Simulation summary

* Hf2AlGe4 (P-4m2), Zn substituting for Al, 25% Zn: HISS average DOS within approximately ±0.4 eV of the Fermi level 0.235 states/eV per atom
* PtZrSi2 (P2_1/m, monoclinic), neutral platinum vacancy, supercell of 32 atoms: HSE06 hybrid DFT average DOS within approximately ±0.4 eV of the Fermi level 0.224 states/eV per atom